Computed values

With rVV10, we obtain for ZrSHCl (R3m) a me* of 0.97 m0.
With DFT-r2SCAN, we obtain for Sr2CuGaO3S (P4/nmm) a me* of 0.30 m0.
Calculations on Sc2Ge2O7 (C2/c) with DFT (LDA) yield a me* of 0.56 m0.
Calculations on CuFeBr2I2 (P1) (+2% biaxial strain in the (010) plane, other dimensions held) with DFT-HSE06 (remark: doubtful) yield a me* of 8.37 m0.